Task: estimate the WC result for a zirconium dopant on a niobium site (site 1 of 4) in ordered Ta0.2Nb0.8N in Amm2, No. 38 (x_Zr = 25%).
Answer: density of states within about 0.4 eV of the Fermi energy 0.288 states/eV per atom